Computed values

* TlNaSe2S (space group Cm): DFT-PBEsol bulk elastic modulus 23 GPa